Simulation summary

DFT-HSE06 gives ScPt2Ni (P4/mmm) an enthalpy of formation of -1.05 eV/atom.
DFT-PBEsol gives CaF2 (Fm-3m) an enthalpy of formation of -3.96 eV/atom. Experimentally, CaF2 (Fm-3m) has a formation enthalpy of -1215 kJ/mol (fluorite, 298 K).